Computed values

When a freestanding sheet of InGa5Te4S2 (space group Cm) (2 ML) is calculated with HISS (remark: doubtful), the electron affinity χ is 3.70 eV.
We ran r2SCAN on the V3B2(101) surface (space group P4/mbm) (t_film = 6.6 Å) and found that its surface energy σ is 4.04 J/m2.